Computed values

Formula	Space group	Functional	Remark	Formation energy [eV per atom]
CoRu7	R-3m	r2SCAN	doubtful	0.39
AuBaCdGe2	I-4m2	TM	-	-0.47
TiY5Zn6	Immm	MACE-MPA-0 (machine-learned potential)	-	-0.29
BaMnSb2O8	C2/m	PBEsol	-	-1.67
C4VWZr2	R-3m	PET-MAD-S 1.6 (machine-learned potential)	-	-0.63
BiInF6	P-3	SevenNet-l3i5 (machine-learned potential)	doubtful: it relaxed to a cell whose proportions differ from the given one's by over 8%	-2.51
ordered Sr0.5Ca0.5Se2	P4/nbm	revTPSS	-	-1.44
Ag3AuBa2Sn4	P-4m2	revTPSS	doubtful: it includes the strain energy of another functional's geometry	-0.47